{"formula": "AlN", "sg": "P63mc", "case": "recoiling Al atom, wurtzite structure, bonded to 4 N, 192-atom cell at 0 K, kicked about 3° off [10-10], 59° from pointing at a bonded neighbour, on a line that passes 0.5 Å from the N atom 3.6 Å ahead, one trajectory after a recoil of 97.2 eV", "xc": "RPBE on r²SCAN geometries", "remark": "not checked against measurements", "stored energy of the relaxed damage [eV]": 11.12}
{"formula": "Ge(100)-(2×1), with one OH and one H on each dimer, and every OH on the same side of the row", "case": "F atom (bonded to Ge of the surface; accepting an H bond from O) of reacted XeF2 (split into Xe (with no bond to the surface) and 2 × F (on Ge)), coverage 0.78 per nm²", "xc": "HSE06 ΔSCF on r²SCAN+rVV10 geometries", "remark": "its lab check passed, but had no case like this; other products may be lower", "F 1s BE (vs. E_vac of the adsorbate-free surface, one-point calibration to experiment) [eV]": 688.89}